DFT results

At the HSE06 (partly with r2SCAN force constants) + T-matrix and Boltzmann transport level, a La atom occupying a Ge lattice site in zincblende Ge0.5Si0.5 (ordered model, charge -1, La relaxed off the site, like an interstitial beside a vacancy, no free-carrier scattering, 1e20 defects/cm³, 300 K, relaxation-time approximation) (remark: the same calculation in r2SCAN missed its lab check on dopants that give free carriers; from a small supercell, whose images affect the defect strongly; the real, disordered material conducts heat much less well; rough, as an atom is too loosely held to be harmonic) shows a phonon frequency at 50% thermal conductivity accumulation of 1.2 THz and a phonon mean free path Λ corresponding to a normalized cumulative thermal conductivity of 50% of 150 nm.

At the HSE06 level, a missing Si atom close to the HfO2/Si(001) heterointerface (0.3 Å into the Si from interface 1, the upper (001) face of Si against HfO2, at a site bonded to 2 O + 2 Si) (remark: one site in one model; this method missed its lab check) shows a Fermi contact coupling of 29Si at the atom carrying the most spin, charge state -3 of -456.4 MHz.

At the LDA level, AlN (wurtzite), B content 4.17% of cation sites ((0001) thin film, +3% epitaxial strain, one Al46B2N48 SQS supercell, lowest unconstrained path found for ferroelectric switching of 48 f.u.) (remark: not checked against measurements) shows a polarization reversal barrier of 75.0 meV per formula unit.

At the HSE06 (relaxed in HSE06) level, interstitial O in amorphous In-Ga-Zn-O with an In:Ga:Zn atomic ratio of 5:1:6 (at a site where it rests at charge 0 as a peroxide ion, with O bonded to In at 2.20 Å, In at 2.28 Å, In at 2.55 Å, and O bonded to In at 2.23 Å, In at 2.28 Å, Zn at 2.40 Å) (remark: a learned potential made the glass; not checked against measurements, and a related check on crystals missed; one site in one model; includes a lasting rearrangement of the glass) shows an effective correlation energy U_eff of -1.37 eV.

According to r2SCAN with HSE06 band edges, a Cu atom occupying a Ti lattice site in tausonite (SrTiO3) (remark: a further charge may be stable; this method missed its lab check) has a highest stable defect charge state of -1 e and a lowest stable charge state q of -3 e.

At the LAK on r2SCAN geometries level, an O atom (bonded to 1 In and 2 Ga at 1.81 to 2.23 Å) in InGaZnO4 in a low-density amorphous state at 4.75 g/cm³ (defect-free, melt-quenched sample 1) (remark: such values missed their lab check; a learned potential made the glass; the sign means little, as η is near 1) shows a NQCC C_Q for ¹⁷O of 3.57 MHz.

According to LDA on r2SCAN+rVV10 geometries, a t-Hf0.5Zr0.5O2 (112) slab in vacuum (P42/nmc, 8 cation layers) (indexed using lattice parameters 3.6, 3.6 and 5.2 Å, alternating planes of hafnium and zirconium, uptake of 4 H2O per 37 Å² cell on each face) (remark: not checked against measurements) has a polymorph energy of the bulk from which the slab was cut, measured from the monoclinic (P21/c) bulk of 84.7 meV per cation.

According to scalar-relativistic LDA, the isolated neutral N–Tl diatomic system (lowest-lying state found, measured from the free-atom dissociation limit) (remark: not checked against measurements; lacks spin-orbit coupling, which matters here) has a V(r = 1.4 Å) of 5.919 eV, a V(r = 1.5 Å) of 2.336 eV, a V(r = 1.6 Å) of 0.286 eV, a V(r = 1.8 Å) of -1.551 eV and a V(r = 2 Å) of -2.278 eV.